Calculated properties

[r2SCAN+rVV10] hydroxylated (101) face of α-cristobalite (SiO2) bearing 4.9 Q³ silanols per nm², etch step (*O)3SiBr + HF(g) → (*O)3SiF + HBr(g) (HF replacing Br), computational cell spanning 1.63 nm² in the surface plane: length of the new Si-F bond in the product = 1.58 Å
[r2SCAN+rVV10] (111) surface of silicon with one F atop every top-layer Si atom, etch step (*Si)3Si• + CHF3(g) → (*Si)3SiF + CHF2(g) (the dangling bond taking F from CHF3), simulation cell with a 1.15 nm² cross-section parallel to the surface: length of the new Si-F bond in the product = 1.60 Å
[r2SCAN+rVV10] β-Si3N4(0001) surface with 6.0 NH2 and 6.0 NH groups per nm², etch step (*N)2(*NH)SiF + HF(g) → (*N)2SiF2···*NH2 (HF adding across the Si-N back bond (to *NH)), simulation cell with a 1.50 nm² cross-section parallel to the surface: length of the new Si-F bond in the product = 1.71 Å, length of the new N-H bond in the product = 1.03 Å